Calculated properties

- Be2PN3 [Cmc21]: r2SCAN magnetization M 0.00 μB/atom
- NaPb₄Se₅ [Immm]: r2SCAN+rVV10 magnetization M 0.00 μB/atom